Simulation summary

## ClF3 over W(110) half covered by a (2×1) O adlayer in threefold hollows, coverage 0.88 per nm², reacted: split into Cl (on W) and 3 × F (on W), 3 Cl-F bonds opened
r²SCAN+rVV10 results
adsorption energy contribution from nonlocal vdW correlation: -0.49 eV

## CF on Si(111) terminated by one H atom per surface Si atom, coverage 0.87 per nm², reacted: CHF (with H from the surface, on Si)
r²SCAN+rVV10 results
adsorption energy contribution from nonlocal vdW correlation: -0.11 eV